Computed values

| Compound | Symmetry | Case | Theory | Result |
|---|---|---|---|---|
| TlAgSe(001) slab | Pnma, No. 62 | Tl-terminated, with Se beneath | r²SCAN | specific surface energy 0.32 J/m² |
| K2Zn3(SeO3)4(100) slab | C2/c, No. 15 | K-terminated, with Se beneath, from the bulk band edges | HSE | E_vac − E_VBM 6.15 eV |